{"formula": "rock-salt GaSb", "xc": "HISS", "remark": "doubtful: it includes the strain energy of another functional's geometry", "ΔE relative to the ZB phase [meV atom⁻¹]": 409.8}